DFT results

At the r2SCAN+rVV10 level, the reaction O-H* + Mo(cht)(CO)3 → O-Mo(CO)3(cht·H)* (Mo(cht)(CO)3 = tricarbonyl(cycloheptatriene)molybdenum) at a full inhibitor layer of butylphosphonic acid (bound by BuPO3H2 + OH* → PC4H10O3* + H2O; 3.4 per nm²) on a-SiO₂ (4.1 OH/nm²) (1.45 nm² cell) (remark: an unconfirmed saddle; one patch of a glass that a learned potential made; the slab has a lower form) shows a reacting H-C distance at the transition state of 1.41 Å, a reacting Mo-O distance at the transition state of 2.80 Å, a reacting O-H distance at the transition state of 1.30 Å and a reacting Mo-C distance at the transition state of 2.33 Å.